Computed values

[r²SCAN] Al2Si2O7 in C2/m: volume = 9.8 Å^3/atom
[HSE06] MgAgZn2 in I4/mmm, No. 139: DOS within ~0.2 eV of E_F = 0.234 states/eV per atom, average electron speed at the Fermi level = 11.34 10⁵ m/s
[HSE03] Sr2PtAgN in P4/mmm, No. 123 (remark: without LO-TO splitting): highest-frequency Γ mode without LO–TO splitting = 749 cm^-1
[mBEEF] HfNb2Mo3 in Cmmm, No. 65, lattice fixed to that of TaNb2Mo3: DOS within ~0.2 eV of E_F = 0.826 states/eV per atom
[r²SCAN] Be4Te3Se in Amm2, No. 38, under biaxial strain of +1% in the (010) plane: minimum optical phonon frequency ω_min at the Γ point (imaginary modes negative) = 28.98 cm^-1
[PET-OMat-S (machine-learned potential)] CaRuPdIn in F-43m, No. 216: G_H = 41.82 GPa, Hill-averaged Young's modulus = 109.6 GPa, C11 = 140.4 GPa, C12 = 74.54 GPa, C44 = 49.05 GPa, ν_H = 0.311
[r2SCANh] Fr2NbSeCl5 in I4mm, No. 107, uniaxial [001] strain of +3%, laterally clamped: calculated minimum vertical band gap = 2.716 eV
[PBEsol] Zn4SeSPo2 in I-4, No. 82, ε_[110] = +3%, uniaxial (remark: without LO-TO splitting): highest-frequency Γ mode without LO–TO splitting = 279 cm^-1
[PET-OMAD-S (machine-learned potential)] wurtzite GaP in P63mc: θ_D from elastic constants = 397.5 K [experiment: GaP (cubic, F-43m): Debye temperature = 445 K (300 K)]
[SevenNet-0 (machine-learned potential)] Sr2HgMoO6 in I4/m, No. 87 (remark: without LO-TO splitting): highest-frequency Γ mode without LO–TO splitting = 756 cm^-1
[r²SCAN] CsKHgTe in F-43m, No. 216: formation enthalpy = -0.90 eV/atom
[HSE06] InAu2AsS4 in P1, No. 1, under 6 GPa pressure: calculated minimum vertical band gap = 1.302 eV
[HSE06] Mg2Ni3Si Laves phase: minimum optical phonon frequency ω_min at the Γ point (imaginary modes negative) = 116.4 cm^-1
[TASK] zinc-blende ZnS, applied [110]–[001] shear of +4.5%: calculated minimum vertical band gap = 3.654 eV [experiment: unstrained ZnS (zincblende, F-43m): band gap = 3.66 eV (300 K)]
[HSE06] Be2CuInS4 in I-42m, No. 121, lattice fixed to that of Be2CuGaS4: calculated minimum vertical band gap = 3.176 eV
[r²SCAN] Cs2RuCl6 in Fm-3m, No. 225: highest spin moment of any atom = 1.419 Bohr magnetons